Calculated properties

Within transition-state theory on r2SCAN+rVV10, the etch step *Al + *NH2 + HF(g) + H2O(g) → *Al-F + H2O(g) + NH3(g) (HF turning NH2 into NH3, with H2O as the proton's relay) on AlN(0001), with NH2 on three in four of the top Al atoms and NH3 on the rest (1.00 nm² cell) (remark: not checked against measurements; the polar slab has an unscreened field) is found to have a log10 of the rate constant of crossing the barrier in s⁻¹ (from an intermediate, 25 °C) of -14.6, a log10 of the rate constant of crossing the barrier in s⁻¹ (from an intermediate, 250 °C) of -2.9 and a log10 of the rate constant of crossing the barrier in s⁻¹ (from an intermediate, 600 °C) of 3.2.
Within transition-state theory on r2SCAN+rVV10, the reaction TiCl3* → TiCl2* + Cl* (further dissociation; following TiCl4 → TiCl3* + Cl*; the grafted Ti is bonded to three Mo of the surface) on bare Mo(110) (1.12 nm² cell) (remark: not checked against measurements) is found to have a log10 of the rate constant in s⁻¹ at 100 °C of 11.5, a log10 of the rate constant in s⁻¹ at 200 °C of 11.6, a log10 of the rate constant in s⁻¹ at 300 °C of 11.7 and a log10 of the rate constant in s⁻¹ at 400 °C of 11.8.
The reaction GeH4(g) → GeH3* + H* (dissociative adsorption) at the two atoms of one dimer (bare Si and bare Si) on clean Si(001)-2×1 having a lone tin atom in the subsurface position just under the site (surface cell area 2.36 nm²) was studied in transition-state theory on r2SCAN+rVV10 (remark: this method missed its lab check on barriers), where its log10 of the rate constant in s⁻¹ from the adsorbed state at 800 °C equals 10.9 and its log10 of the rate constant in s⁻¹ from the adsorbed state at 1000 °C equals 11.1.
The reaction O-Hf(NEtMe)3* → O-Hf(NEtMe)(NMeCHMe)* + HNEtMe (hydrogen transfer between ligands; following O-H* + Hf(NEtMe)4 → O-Hf(NEtMe)3* + HNEtMe; the grafted Hf is bonded to two O of the surface) on hydroxylated monoclinic HfO2(-111), with 2.3 terminal OH and 2.3 bridging OH per nm² (1.31 nm² cell) was studied in transition-state theory on RPBE//r2SCAN+rVV10 (remark: not checked against measurements; the products lie above the transition state), where its log10(k/s⁻¹) from the start of the reaction path at 100 °C equals -4.0, its log10(k/s⁻¹) from the start of the reaction path at 200 °C equals -0.4, its log10(k/s⁻¹) from the start of the reaction path at 300 °C equals 2.0 and its log10(k/s⁻¹) from the start of the reaction path at 400 °C equals 3.6.
Within transition-state theory on r2SCAN+rVV10, the reaction N-Hf(C5H5)(NMe2)2* + NH3 + NH3 → N-Hf(C5H5)(NH2)(NMe2)* + HNMe2 + NH3 (co-reactant's ligand exchange; following N-H* + HfCp(NMe2)3 → N-Hf(C5H5)(NMe2)2* + HNMe2; the grafted Hf is bonded to one NH of the surface) on β-Si3N4(0001) with 6.0 NH2 and 6.0 NH per nm² (1.50 nm² cell) (remark: this method missed its lab check on barriers) is found to have a log10 of the rate constant in s⁻¹ from the adsorbed state at 100 °C of 0.3, a log10 of the rate constant in s⁻¹ from the adsorbed state at 200 °C of 2.4, a log10 of the rate constant in s⁻¹ from the adsorbed state at 300 °C of 3.8 and a log10 of the rate constant in s⁻¹ from the adsorbed state at 400 °C of 4.8.
The reaction H* + H* → H2(g) (recombinative desorption; both atoms leave one Si atom) with both atoms from the first of two neighbouring top atoms that aren't dimerised (SiH-H and SiH-H) on H-covered Si(001)-2×1 (2.36 nm² cell) was studied in transition-state theory on HSE06-D3(BJ)//r2SCAN+rVV10 (remark: r2SCAN+rVV10 missed its lab check on barriers), where its log10 of the rate constant in s⁻¹ at 400 °C equals -0.7, its log10 of the rate constant in s⁻¹ at 600 °C equals 2.6, its log10 of the rate constant in s⁻¹ at 800 °C equals 4.7 and its log10 of the rate constant in s⁻¹ at 1000 °C equals 6.1.
The reaction BH* → B* + H* (decomposition of an adsorbed fragment; the group's H moves to a surface Ge atom that is bonded to its site) bridging neighbouring atoms of two dimers in one row (Ge and Ge) on otherwise clean Ge(001)-2×1 (2.56 nm² cell) was studied in transition-state theory on RPBE//r2SCAN+rVV10 (remark: r2SCAN+rVV10 missed its lab check on barriers; a higher saddle may lie on the way; other bonds change too; the surface rearranged as it relaxed), where its log10 of the rate constant in s⁻¹ at 300 °C equals -2.5, its log10 of the rate constant in s⁻¹ at 400 °C equals -0.2 and its log10 of the rate constant in s⁻¹ at 500 °C equals 1.6.
Within transition-state theory on r2SCAN+rVV10, the reaction N-H* + AlMe3 → N-AlMe2* + CH4 (first ligand exchange) on α-cristobalite SiO2(101) surface with 4.9 NH2/nm² (1.63 nm² surface cell) (remark: this method missed its lab check on barriers; the surface is metastable, as it has a lower form) is found to have a log10 of the rate constant (s⁻¹) for reaction from the adsorbed state at 100 °C of -3.1, a log10 of the rate constant (s⁻¹) for reaction from the adsorbed state at 200 °C of 0.1, a log10 of the rate constant (s⁻¹) for reaction from the adsorbed state at 300 °C of 2.1 and a log10 of the rate constant (s⁻¹) for reaction from the adsorbed state at 400 °C of 3.6.
Within transition-state theory on HSE06-D3(BJ)//r2SCAN+rVV10, the etch step (*C)3SiH + HF(g) + HF(g) → (*C)3SiF + HF(g) + H2(g) (HF replacing H, with a second HF as the proton's relay) on 4H-SiC(0001) with a monolayer of H (one on each outermost Si atom) (0.98 nm² supercell) (remark: r2SCAN+rVV10 missed its lab check on barriers; on the hexagonally stacked one of this polytype's two terraces) is found to have a log10 of the rate constant in s⁻¹ for reaction from the adsorbed state at 25 °C of -16.1, a log10 of the rate constant in s⁻¹ for reaction from the adsorbed state at 250 °C of -4.7 and a log10 of the rate constant in s⁻¹ for reaction from the adsorbed state at 600 °C of 1.2.
The etch step *W + *F → WF(g) (the W is an adatom, and takes F from the terrace) on W(110) with 0.9 F/nm² on the terrace (surface unit cell of 1.13 nm²) was studied in transition-state theory on rev-vdW-DF2//r2SCAN+rVV10 (remark: not checked against measurements; a higher saddle may lie on the way; the products lie above the transition state; the saddle may be that of another motion), where its log10 of the rate constant for crossing the barrier (in s⁻¹) at 25 °C equals 7.3, its log10 of the rate constant for crossing the barrier (in s⁻¹) at 250 °C equals 9.7 and its log10 of the rate constant for crossing the barrier (in s⁻¹) at 600 °C equals 11.0.
Within transition-state theory on rev-vdW-DF2//r2SCAN+rVV10, the reaction Te (adatom) + As (top layer) → Te (top layer) + As (adatom) (an adatom's exchange into the top layer) on clean AlAs(110) (1.36 nm² cell) (remark: not checked against measurements; a spin crossing wasn't calculated; its electronic state is in doubt) is found to have a log10 of the rate constant in s⁻¹ at 400 °C of 3.6, a log10 of the rate constant in s⁻¹ at 550 °C of 5.3 and a log10 of the rate constant in s⁻¹ at 700 °C of 6.4.
The reaction H* + H* → H2(g) (recombinative desorption) at two top atoms that surface each other across a trough (Ge-H and Ge-H) on H-covered Si(110) (1.25 nm² cell) was studied in transition-state theory on rev-vdW-DF2//r2SCAN+rVV10 (remark: r2SCAN+rVV10 missed its lab check on barriers), where its log10 of the rate constant in s⁻¹ at 400 °C equals 2.0, its log10 of the rate constant in s⁻¹ at 600 °C equals 4.9, its log10 of the rate constant in s⁻¹ at 800 °C equals 6.8 and its log10 of the rate constant in s⁻¹ at 1000 °C equals 8.0.
Within transition-state theory on HSE06-D3(BJ)//r2SCAN+rVV10, the etch step *In + *PH + HF(g) + NH3(g) → *In-F + *PH-H + NH3(g) (HF splitting its H-F bond over In and PH, with NH3 as the proton's relay) on InP(100)-(2×2), ending in P dimers with one H each (1.39 nm² cell) (remark: not checked against measurements) is found to have a log10 of the rate constant (s⁻¹) from the adsorbed state at 25 °C of -2.4, a log10 of the rate constant (s⁻¹) from the adsorbed state at 250 °C of 3.9 and a log10 of the rate constant (s⁻¹) from the adsorbed state at 600 °C of 7.3.
Within transition-state theory on RPBE//r2SCAN+rVV10, the etch step *RhF + *F → RhF2(g) (the Rh is an adatom, and takes F from the terrace) on Rh(111) with 1.0 F/nm² on the terrace (surface unit cell of 0.99 nm²) (remark: not checked against measurements; a higher saddle may lie on the way; its electronic state is in doubt; r2SCAN+rVV10's magnetism here may be an artefact; the products lie above the transition state) is found to have a log10 of the rate constant for crossing the barrier (in s⁻¹) at 25 °C of 10.9, a log10 of the rate constant for crossing the barrier (in s⁻¹) at 250 °C of 11.6 and a log10 of the rate constant for crossing the barrier (in s⁻¹) at 600 °C of 12.0.
The etch step *NiCl + *Cl → NiCl2(g) (the Ni is an adatom, and takes Cl from the terrace) on NiAl(110) with 1.1 Cl per nm² on its terrace (surface unit cell of 0.92 nm²) was studied in transition-state theory on rev-vdW-DF2//r2SCAN+rVV10 (remark: not checked against measurements; the products lie above the transition state; the saddle may be that of another motion), where its log10 of the rate constant for crossing the barrier (in s⁻¹) at 25 °C equals 11.2, its log10 of the rate constant for crossing the barrier (in s⁻¹) at 250 °C equals 11.9 and its log10 of the rate constant for crossing the barrier (in s⁻¹) at 600 °C equals 12.3.
Within transition-state theory on r2SCAN+rVV10, the etch step *NbOCl + *Cl → NbOCl2(g) (the Nb is an adatom, and takes Cl from the terrace) on Nb(110) with 3.3 Cl/nm² on the terrace (surface unit cell of 1.23 nm²) (remark: not checked against measurements; the products lie above the transition state) is found to have a log10 of the rate constant for crossing the barrier (in s⁻¹) at 25 °C of 3.4, a log10 of the rate constant for crossing the barrier (in s⁻¹) at 250 °C of 7.5 and a log10 of the rate constant for crossing the barrier (in s⁻¹) at 600 °C of 9.7.
The etch step *PtF + *F → PtF2(g) (the Pt is an adatom, and takes F from the terrace) on Pt(111) with 3.7 F per nm² on its terrace (1.07 nm² cell) was studied in transition-state theory on rev-vdW-DF2//r2SCAN+rVV10 (remark: not checked against measurements; a higher saddle may lie on the way; its electronic state is in doubt; the products lie above the transition state), where its log10 of the rate constant for crossing the barrier (in s⁻¹) at 25 °C equals 7.7, its log10 of the rate constant for crossing the barrier (in s⁻¹) at 250 °C equals 9.6 and its log10 of the rate constant for crossing the barrier (in s⁻¹) at 600 °C equals 10.6.
The reaction O-H* + InCp → O-In* + CpH (first ligand exchange) on β-phase Ga2O3(010) surface after hydroxylation, with areal densities of 5.8 nm⁻² for terminal OH and 5.8 nm⁻² for bridging OH (surface cell area 1.37 nm²) was studied in transition-state theory on ωB97M-V//r2SCAN+rVV10 (remark: r2SCAN+rVV10 missed its lab check on barriers), where its log10 of the rate constant in s⁻¹ from the adsorbed state at 300 °C equals 6.2 and its log10 of the rate constant in s⁻¹ from the adsorbed state at 400 °C equals 7.2.
Within transition-state theory on RPBE//r2SCAN+rVV10, the reaction N-H* + N-TiCl3* → (N)2TiCl2* + HCl (later ligand exchange; following N-H* + TiCl4 → N-TiCl3* + HCl; the grafted Ti is bonded to one N and two NH of the surface) on TiN(111), with a full layer of NH in the places of the next N (0.93 nm² cell) (remark: r2SCAN+rVV10 missed its lab check on barriers; the products lie above the transition state) is found to have a log10(k/s⁻¹) from an intermediate at 100 °C of 7.6, a log10(k/s⁻¹) from an intermediate at 200 °C of 8.7, a log10(k/s⁻¹) from an intermediate at 300 °C of 9.4 and a log10(k/s⁻¹) from an intermediate at 400 °C of 9.9.
The reaction O-H* + SnI4 → O-SnI3* + HI (first ligand exchange) on hydroxylated wurtzite ZnO(0001), with 5.6 bridging OH per nm² (1.08 nm² cell) was studied in transition-state theory on rev-vdW-DF2//r2SCAN+rVV10 (remark: r2SCAN+rVV10 missed its lab check on barriers; the polar slab has an unscreened field), where its log10(k/s⁻¹) from an intermediate at 100 °C equals -14.4, its log10(k/s⁻¹) from an intermediate at 200 °C equals -8.7, its log10(k/s⁻¹) from an intermediate at 300 °C equals -5.0 and its log10(k/s⁻¹) from an intermediate at 400 °C equals -2.4.
Within transition-state theory on rev-vdW-DF2//r2SCAN+rVV10, the reaction HfCl4 → HfCl3* + Cl* (dissociative adsorption) on Ru(0001) surface, no adsorbates or surface termination groups (surface cell area 1.01 nm²) (remark: r2SCAN+rVV10 missed its lab check on barriers) is found to have a log10 of the rate constant in s⁻¹ from the adsorbed state at 100 °C of 12.0, a log10 of the rate constant in s⁻¹ from the adsorbed state at 200 °C of 12.1, a log10 of the rate constant in s⁻¹ from the adsorbed state at 300 °C of 12.2 and a log10 of the rate constant in s⁻¹ from the adsorbed state at 400 °C of 12.2.
The reaction Mg (adatom) + In (top layer) → Mg (top layer) + In (adatom) (an adatom's exchange into the top layer) on clean InN (11-20) (surface cell area 1.40 nm²) was studied in transition-state theory on HSE06-D3(BJ)//r2SCAN+rVV10 (remark: not checked against measurements), where its log10 of the rate constant in s⁻¹ at 400 °C equals 8.0, its log10 of the rate constant in s⁻¹ at 550 °C equals 8.8 and its log10 of the rate constant in s⁻¹ at 700 °C equals 9.4.
The reaction H* + H* → H2(g) (recombinative desorption) at two bonded surface atoms (Ga-H and N-H) on otherwise clean In0.25Ga0.75N(10-10) (1.39 nm² cell) was studied in transition-state theory on r2SCAN+rVV10 (remark: this method missed its lab check on barriers; one random arrangement of the alloy), where its log10 of the rate constant in s⁻¹ at 700 °C equals 1.5, its log10 of the rate constant in s⁻¹ at 900 °C equals 3.6 and its log10 of the rate constant in s⁻¹ at 1100 °C equals 5.0.